DFT results

compound  system  functional  remark  result
Bi-substituted SiGe (F-43m, 1.56% Bi occupancy on the Ge site, 3.7×10²⁰ cm⁻³)  periodically doped ordered alloy, neutral impurities, r2SCAN cell parameters from before doping, excluding SOC  LAK on r2SCAN geometries  not checked against measurements  doped-to-undoped band velocity ratio at the Fermi surface, corrected for supercell band folding 1.02; unfolded-band spectral weight at kF 70 %; Bi-projected weight of the band at EF 8.4 %; band weight on replaced host atom (undoped, at FS) 0.8 %
heavily Ge-doped 4H-SiC (P6_3mc) with 6.25% substitution on the C sublattice (3.0×10²¹ cm⁻³)  periodically repeated neutral dopants, h site coordinated by 4 Si, r2SCAN lattice constants of the pristine host, site symmetry 3m, no SOC  DFT (r2SCAN)  not checked against measurements; another form is close in energy, and other methods may prefer it  v_doped/v_undoped (conduction band velocity, supercell folding corrected, at the filling level for one electron per dopant) 0.97; unfolded conduction-band spectral weight at the Fermi level expected for one electron per dopant 80 %; fraction of conduction-band weight on germanium at the level one electron per dopant would fill to 5.2 %; host CB weight on the substitution site before doping (at EF for one electron per dopant) 1.5 %
β polymorph of Ga2O3 (C2/m) with 9.5×10²⁰ tungsten atoms per cm³ in place of 2.5% of its gallium atoms  neutral dopants periodically arranged on sites with 6-fold oxygen coordination, undoped lattice constants from r2SCAN, SOC omitted  DFT (r2SCAN)  not checked against measurements; dopant states pin the Fermi level, so the carrier count is an estimate  v_doped/v_undoped (conduction band velocity, supercell folding corrected, at the filling level for one electron per dopant) 0.99; unfolded conduction-band spectral weight at the Fermi level expected for one electron per dopant 98 %; fraction of conduction-band weight on tungsten at the level one electron per dopant would fill to 1.0 %; host CB weight on the substitution site before doping (at EF for one electron per dopant) 1.3 %
3C-SiC (F-43m) with Sn on 6.25% of the C sites (3.0×10²¹ cm⁻³)  periodic array of neutral dopants, at the undoped r2SCAN lattice, no spin-orbit coupling  TASK on r2SCAN geometries  not checked against measurements; the doped cell is a semimetal  v_doped/v_undoped (conduction band velocity, supercell folding corrected, at the filling level for one electron per dopant) 1; unfolded conduction-band spectral weight at the Fermi level expected for one electron per dopant 75 %; fraction of conduction-band weight on tin at the level one electron per dopant would fill to 8.7 %; host CB weight on the substitution site before doping (at EF for one electron per dopant) 1.6 %
R3m InGaZnO4 with 25% of the In atoms replaced by Y (3.1×10²¹ cm⁻³)  periodically doped crystal, Ga and Zn segregated by layer, neutral dopants, cell held at the pristine r2SCAN size and shape, no spin-orbit interaction  DFT (r2SCAN)  not checked against measurements  v_doped/v_undoped (conduction band velocity, supercell folding corrected, at the filling level for one electron per dopant) 1; unfolded conduction-band spectral weight at the Fermi level expected for one electron per dopant 92 %; fraction of conduction-band weight on yttrium at the level one electron per dopant would fill to 1.7 %; host CB weight on the substitution site before doping (at EF for one electron per dopant) 6.0 %
4H-SiC (P63mc) with Sn on 1.56% of the Si sites (7.6×10²⁰ cm⁻³)  periodic array of neutral dopants, site beside 4 C (hexagonal), at the undoped r2SCAN lattice, site symmetry 3m, no spin-orbit coupling  TASK on r2SCAN geometries  not checked against measurements; another form is close in energy, and other methods may prefer it  v_doped/v_undoped (conduction band velocity, supercell folding corrected, at the filling level for one electron per dopant) 1; unfolded conduction-band spectral weight at the Fermi level expected for one electron per dopant 96 %; fraction of conduction-band weight on tin at the level one electron per dopant would fill to 1.6 %; host CB weight on the substitution site before doping (at EF for one electron per dopant) 1.1 %
ZnO (P63mc) with Hf on 2.78% of the Zn sites (1.2×10²¹ cm⁻³)  periodic array of neutral dopants, at the undoped r2SCAN lattice, no spin-orbit coupling  DFT (r2SCAN)  not checked against measurements  doped-to-undoped band velocity ratio at the Fermi surface, corrected for supercell band folding 0.99; unfolded-band spectral weight at kF 98 %; Hf-projected weight of the band at EF 1.2 %; band weight on replaced host atom (undoped, at FS) 1.2 %
Be-substituted InAs (F-43m, In-site dopant fraction 6.25%, dopant concentration 1.1×10²¹ cm⁻³)  non-SOC calculation, ordered array of charge-neutral dopants, undoped r2SCAN+rVV10 cell parameters  TASK on r2SCAN geometries  not checked against measurements  doped-to-undoped band velocity ratio at the Fermi surface, corrected for supercell band folding 0.96; unfolded-band spectral weight at kF 96 %; Be-projected weight of the band at EF 0.8 %; band weight on replaced host atom (undoped, at FS) 1.6 %